Computed values

| compound | space group | system | theory | remark | result |
|---|---|---|---|---|---|
| Ag3Bi | Pm-3m | - | LAK | doubtful: differences from other cells or methods may come from unequal k-meshes, smearings or other settings | softest optical mode frequency at q = 0 (negative if unstable) 58.05 1/cm |
| 2H-WSe2 | P63/mmc | at 2 GPa | r²SCAN+D3(BJ) | - | softest optical mode frequency at q = 0 (negative if unstable) 28.04 1/cm; mean clamped-ion dielectric constant 12.32 |